Computed values

GaB3N4 (space group P-43m)
functional: rSCAN
remark: doubtful: it includes the strain energy of another functional's geometry
energy of mixing from GaN and BN in the F-43m structure: 394.6 meV/atom

GaBN2 (space group P-4m2)
functional: DFT (PBEsol)
remark: doubtful: the cell and its end members may not have kept one structure
energy of mixing from GaN and BN in the F-43m structure: 330.5 meV/atom